formula, symmetry, case, measured, functional, remark, result
AgInI₄, P2/m, -, -, PBE+D3(BJ), without LO-TO splitting, top optical phonon 151 cm-1
PtPb₄ (001) surface, Ccce, 10.0 Å slab, -, DFT-PBE, doubtful, density of states within about 0.2 eV of the Fermi level 0.606 states/eV per atom
α′-gallium(III) sulfide (010) surface, Cc, 9.6 Å slab, bulk Ga2S3 (Cc): band gap = 3.2 eV, HSE06@PBE, -, calculated smallest direct gap 2.983 eV
indium arsenide, -, "neutral Cu at an interstitial site (Cuᵢ), 32-atom simulation cell, In-rich chemical potentials", -, TPSS, doubtful: it includes the strain energy of another functional's geometry, defect formation energy 1.76 eV
CrFeNiCu, P4mm, -, -, DFT-PBEsol, -, energy of formation 0.13 eV/atom
GeSi4C5, Cm, "B substituting for C (site 4 of 5), 1 in 15", -, GFN1-xTB (tight binding), -, calculated widest gap near the Fermi level 1.751 eV; calculated gap between filled and empty levels 0.000 eV
chalcopyrite copper indium diselenide (110) surface, I-42d, 4.1 Å slab, -, DFT-PBE, doubtful: it includes the strain energy of another functional's geometry, surface energy 0.33 J/m2
ordered Mg₀.₅Zn₀.₅Ag₃, P4/mmm, "Cd-on-Mg substitution (Cd_Mg), 1 of 4 replaced", -, DFT-PBEsol, -, substitution energy 0.48 eV
manganese titanate-I, -, "neutral Ti vacancy (V_Ti), calculated in a cell of 40 atoms", -, DFT-PBEsol, -, mean outward shift of the defect site's first shell of neighbours 0.240 Å; largest shift of a host atom 0.309 Å
In4GaSb5, Imm2, -, -, DFT-PBEsol, -, volume 33.4 Å³/atom
Lu₂TaNbO₈, Immm, -, -, DFT-PBEsol, -, energy of formation -3.17 eV/atom
Ga₂AlAs₃, P3m1, "neutral Ga antisite on the As site (Ga_As) (next to 1 Al and 3 Ga), calculated in a cell of 54 atoms", -, optB86b-vdW, doubtful, net spin moment of the cell 0.003 μB